First-principles data

In2PAs (#115) by r2SCAN → lattice parameter along the a axis 4.247 angstrom, c 6.005 angstrom, crystal density 5.144 g/cc, average nearest-neighbour interatomic distance 2.587 angstrom, mean As–neighbor distance (4 nearest neighbors) 2.629 angstrom
HfZrTi2N4 (P2/m), 2 + 2 superlattice by MACE-MPA-0 (machine-learned potential) → bulk elastic modulus 248 GPa
bismuth(III) telluride, isolated sheet by PBE+D3(BJ) → ionisation energy 5.4 eV
CoPtCu2 (P4mm) by EAM (force field) → average volume per atom 12 Å^3/atom
InAlO3, isolated sheet, 180°-twisted bilayer, O-on-O stacking by PBE+D3(BJ) → theoretical E_gap 0.0 eV
NaCl-type cadmium(II) selenide by PBE → theoretical E_gap 0.0 eV; vs expt.: CdSe (phase not stated): band gap 1.74 eV (bulk, direct)
YRhAs (#109) by r2SCAN → crystal density 7.424 g/cc, average nearest-neighbour interatomic distance 2.624 angstrom, lattice parameter along the a axis 3.974 angstrom, c 15.11 angstrom, mean Y–neighbor distance (12 nearest neighbors) 3.122 angstrom
Ru4Zn2SnGe (#123), 1/1 superlattice by PBEsol → DOS within ~0.4 eV of EF 0.917 states/eV per atom
Bi2Se2Te, isolated sheet, 2L, parallel orientation, Se eclipsing Se by r2SCAN+D3(BJ) → ionisation energy 6.0 eV
CsLuSeS (#10), 1/1 superlattice by BLYP → average volume per atom 32 Å^3/atom
NbWSe4 (#187) by LDA → DOS within ~0.4 eV of EF 0.399 states/eV per atom
Ga2TeSe, sheet, two layers, parallel, Te over Ga by LDA (remark: doubtful) → ionisation energy 5.7 eV